Simulation summary

formula & symmetry & method & average volume per atom [Å³ per atom] \\
\hline
HfTi3Si3Ge & Pm & DFT-r2SCAN & 15.6 \\
CsRbAgAsCl₆ & #216 & TPSS & 28.8 \\